DFT results

Zr6Os7Ga16 (space group I4mm); DFT-r2SCAN; net magnetization: 0.00 μB/atom